Computed values

- Hf on Si's site near the interface of monoclinic HfO2(001) on amorphous SiO2, 1.6 Å into the amorphous SiO2 from interface 2, at a site bonded to 4 O: DFT-HSE06 (remark: one site in one model; shallow levels aren't counted; includes a wider rearrangement of the stack) q_stable at EF = E_VBM of monoclinic HfO2 0.00 e, q_stable (EF at CBM of m-HfO2) -1 e